- (4 0 $\bar{3}$) Ge$_{3}$SbTe$_{6}$ surface [P2$_{1}$/m, monoclinic]: r²SCAN+rVV10 work function 4.88 eV
- Zr6In2N [Fm-3m], (111) surface: r²SCAN work function 4.01 eV
- (3 1 0) Dy$_{3}$U$_{2}$Ru$_{4}$ surface [C2/m, monoclinic]: r²SCAN work function 3.33 eV
- (2 0 1) La$_{5}$AgTe$_{4}$ surface [C2/m, monoclinic]: r²SCAN work function 2.84 eV
- (1 1 0) ScAu surface [Pm$\bar{3}$m, cubic]: r²SCAN work function 3.69 eV
- (01$\bar{1}$3) Ti$_{9}$O$_{2}$N$_{4}$ surface [P$\bar{3}$c1, trigonal]: r²SCAN work function 3.16 eV
- (10$\bar{1}$2) Hf$_{2}$GeN surface [P6$_{3}$/mmc, hexagonal]: GGA-PBEsol work function 3.91 eV
- (0 0 1) Ti$_{4}$N$_{3}$ surface [C2/m, monoclinic]: r²SCAN work function 3.40 eV
- (2 1 1) Ta$_{4}$Os surface [I4/m, tetragonal]: r²SCAN work function 3.76 eV
- (1 1 4) BaZnBi$_{2}$ surface [I4/mmm, tetragonal]: GGA-PBEsol work function 3.51 eV
- VAs [P63/mmc], (010) surface: r²SCAN+rVV10 work function 5.09 eV
- Hf9Mo4B [P63/mmc], (10-12) surface: r²SCAN work function 3.86 eV
- (01$\bar{1}$5) Ce$_{2}$FeRu$_{3}$ surface [R$\bar{3}$m, rhombohedral]: r²SCAN+rVV10 work function 3.44 eV
- (1 1 2) CaMgTl surface [Pnma, orthorhombic]: r²SCAN+rVV10 work function 3.57 eV
- (0001) TaTe$_{2}$ surface [P6$_{3}$/mmc, hexagonal]: LDA work function 5.22 eV
- (11$\bar{2}$0) LiNi$_{3}$Ga$_{4}$ surface [R$\bar{3}$m, rhombohedral], spin-paired calculation: r²SCAN work function 4.06 eV